DFT results

TM gives Ba4N2HBr(11-20) (space group #166) (4.0 Å thick film) (remark: doubtful: it includes the strain energy of another functional's geometry) a surface energy σ of 0.36 J/m².

DFT-PBEsol predicts that the (1 0 0) surface plane of barium vanadium nickel arsenide (BaVNiAs2) (space group #119) (7.9 Å thick film) has a surface energy σ of 1.11 J/m².

DFT (r2SCAN) predicts that CdZn3Se3Te(11-20) (space group #156) (8.2 Å thick film) has a surface energy σ of 0.20 J/m².

MACE-MPA-0 (machine-learned potential) predicts that the (1 1 0) surface plane of Rh-Ni-Cu-Ga compound RhNiCuGa (space group #216) (4.1 Å thick film) has a surface energy σ of 1.40 J/m².

DFT (r2SCAN) predicts that the (100) surface of U2Ni2In (space group P4/mbm) (7.4 Å film) (remark: doubtful: the cell isn't fully relaxed) has a surface energy σ of 1.50 J/m².

DFT (LDA) predicts that the (1 1 0) surface plane of Pt-Pd-Zn compound Pt4Pd4Zn (space group #139) (11.6 Å thick film) (remark: doubtful: it includes the strain energy of another functional's geometry) has a surface energy σ of 2.27 J/m².

hybrid DFT (HSE06) predicts that the (1 1 0) surface plane of Ti-Ta-Ir compound Ti2TaIr (space group #123) (4.4 Å thick film) (remark: doubtful: it includes the strain energy of another functional's geometry) has a surface energy σ of 2.24 J/m².

hybrid DFT (HSE06) gives the (1 1 0) surface plane of Mg-Zn-Sn compound Mg3Zn2Sn (space group #123) (11.7 Å thick film) (remark: doubtful: it includes the strain energy of another functional's geometry) a surface energy σ of 0.60 J/m².

HISS gives the (11-20) surface plane of Co-Ni-Cu compound CoNi3Cu2 (space group #156) (3.7 Å thick film) (remark: doubtful: it includes the strain energy of another functional's geometry) a surface energy σ of 1.39 J/m².

PET-MAD-S 1.6 (machine-learned potential) gives the (0 0 1) surface plane of zirconium nitride (Zr4N5) (space group #12) (6.8 Å thick film) a surface energy σ of 1.43 J/m².

r2SCAN+SOC predicts that GeSiC2(1 0 0) (space group #40) (5.3 Å thick film) (remark: doubtful: it includes the strain energy of another functional's geometry) has a surface energy σ of 0.46 J/m².

DFT (r2SCAN) predicts that the (1 0 0) surface plane of hafnium silver germanide (HfAgGe2) (space group #129) (3.8 Å thick film) has a surface energy σ of 1.32 J/m².